Calculated properties

* Ti₃Ni₂Si₄(001) surface (space group C2/m, no. 12), film 6.8 angstroms in thickness: AM05 (remark: doubtful: it includes the strain energy of another functional's geometry) surface formation energy 2.24 J/m²